1. nitrogen on the oxygen site near the interface of a-SiO2 on a-InGaZnO4, site in the amorphous InGaZnO4 film, 0.8 Å off interface 1, bonds to 1 gallium, 1 indium and 1 silicon: HSE06 (remark: one site in one model; a metastable level; the glass itself may hold the carrier; includes a wider rearrangement of the stack; not converged with the cell's size; this method missed its lab check) trap energy E_T − E_V for the +2/+1 transition, with respect to the a-SiO2 valence band 2.38 eV, separation between the amorphous SiO2 conduction-band edge and the +2/+1 trap level, E_C − E_t 5.09 eV
2. Si vacancy near the interface of SiO2 on the (11-20) face of 4H-SiC, 3-C, 1-O bonded site in 4H-SiC, 0.7 Å from interface 1: HSE06 (remark: one site in one model; one charge is only metastable; the defect moves or rebonds away from this site; includes a wider rearrangement of the stack; its rebonding leaves an atom further out short of a bond; this method missed its lab check) trap energy E_T − E_V for the -1/-3 transition, with respect to the a-SiO2 valence band 5.59 eV, separation between the amorphous SiO2 conduction-band edge and the -1/-3 trap level, E_C − E_t 1.88 eV